According to G0W0@ωB97X-D3(BJ)//ωB97X-D3(BJ), gaseous NiOF (name: fluorooxonickel) (remark: not checked against measurements) has an ionisation energy of occupied level 7, counted from the highest, degenerate levels grouped of 12.7 eV, an ionisation energy of occupied level 8, counted from the highest, degenerate levels grouped of 13.1 eV, an ionisation energy of occupied level 9, counted from the highest, degenerate levels grouped of 13.8 eV, an ionisation energy of occupied level 10, counted from the highest, degenerate levels grouped of 14.1 eV, an ionisation energy of occupied level 11, counted from the highest, degenerate levels grouped of 14.3 eV and an ionisation energy of occupied level 12, counted from the highest, degenerate levels grouped of 14.4 eV.
According to G0W0@ωB97X-D3(BJ)//ωB97X-D3(BJ), gaseous Fe(C6H6)(C4H6) (name: (benzene)(butadiene)iron) (remark: not checked against measurements) has an ionisation energy of occupied level 7, counted from the highest, degenerate levels grouped of 12.3 eV, an ionisation energy of occupied level 8, counted from the highest, degenerate levels grouped of 12.7 eV, an ionisation energy of occupied level 9, counted from the highest, degenerate levels grouped of 13.1 eV, an ionisation energy of occupied level 10, counted from the highest, degenerate levels grouped of 13.7 eV, an ionisation energy of occupied level 11, counted from the highest, degenerate levels grouped of 14.2 eV and an ionisation energy of occupied level 12, counted from the highest, degenerate levels grouped of 15.2 eV.
According to G0W0@ωB97X-D3(BJ)//ωB97X-D3(BJ), gaseous TaOF3 (name: trifluorooxotantalum) (remark: not checked against measurements) has an ionisation energy of occupied level 7, counted from the highest, degenerate levels grouped of 27.8 eV and an ionisation energy of occupied level 8, counted from the highest, degenerate levels grouped of 37.3 eV.
At the G0W0@ωB97X-D3(BJ)//ωB97X-D3(BJ) level, gaseous W(O)Me (name: methyloxotungsten) (remark: not checked against measurements) shows an ionisation energy of occupied level 7, counted from the highest, degenerate levels grouped of 12.9 eV, an ionisation energy of occupied level 8, counted from the highest, degenerate levels grouped of 13.0 eV, an ionisation energy of occupied level 9, counted from the highest, degenerate levels grouped of 14.3 eV, an ionisation energy of occupied level 10, counted from the highest, degenerate levels grouped of 14.4 eV, an ionisation energy of occupied level 11, counted from the highest, degenerate levels grouped of 22.1 eV and an ionisation energy of occupied level 12, counted from the highest, degenerate levels grouped of 27.9 eV.
At the G0W0@ωB97X-D3(BJ)//ωB97X-D3(BJ) level, gaseous MoOBr (name: bromooxomolybdenum) (remark: not checked against measurements) shows an ionisation energy of occupied level 7, counted from the highest, degenerate levels grouped of 11.8 eV, an ionisation energy of occupied level 8, counted from the highest, degenerate levels grouped of 12.1 eV, an ionisation energy of occupied level 9, counted from the highest, degenerate levels grouped of 13.6 eV, an ionisation energy of occupied level 10, counted from the highest, degenerate levels grouped of 13.8 eV, an ionisation energy of occupied level 11, counted from the highest, degenerate levels grouped of 14.3 eV and an ionisation energy of occupied level 12, counted from the highest, degenerate levels grouped of 23.8 eV.
According to G0W0@ωB97X-D3(BJ)//ωB97X-D3(BJ), gaseous TaCl3(OtBu) (name: (tert-butoxo)trichlorotantalum) (remark: not checked against measurements) has an ionisation energy of occupied level 7, counted from the highest, degenerate levels grouped of 12.2 eV, an ionisation energy of occupied level 8, counted from the highest, degenerate levels grouped of 12.4 eV, an ionisation energy of occupied level 9, counted from the highest, degenerate levels grouped of 12.8 eV, an ionisation energy of occupied level 10, counted from the highest, degenerate levels grouped of 13.0 eV, an ionisation energy of occupied level 11, counted from the highest, degenerate levels grouped of 13.6 eV and an ionisation energy of occupied level 12, counted from the highest, degenerate levels grouped of 13.7 eV.
At the G0W0@ωB97X-D3(BJ)//ωB97X-D3(BJ) level, gaseous BH2(PH3) (name: dihydrido(phosphine)boron) (remark: not checked against measurements) shows an ionisation energy of occupied level 7, counted from the highest, degenerate levels grouped of 16.3 eV, an ionisation energy of occupied level 8, counted from the highest, degenerate levels grouped of 16.9 eV and an ionisation energy of occupied level 9, counted from the highest, degenerate levels grouped of 22.5 eV.
At the G0W0@ωB97X-D3(BJ)//ωB97X-D3(BJ) level, gaseous MoCp2(OH)2 (name: bis(cyclopentadienyl)dihydroxomolybdenum) (remark: not checked against measurements) shows an ionisation energy of occupied level 7, counted from the highest, degenerate levels grouped of 10.7 eV, an ionisation energy of occupied level 8, counted from the highest, degenerate levels grouped of 11.0 eV, an ionisation energy of occupied level 9, counted from the highest, degenerate levels grouped of 12.8 eV, an ionisation energy of occupied level 10, counted from the highest, degenerate levels grouped of 12.9 eV, an ionisation energy of occupied level 11, counted from the highest, degenerate levels grouped of 13.3 eV and an ionisation energy of occupied level 12, counted from the highest, degenerate levels grouped of 13.6 eV.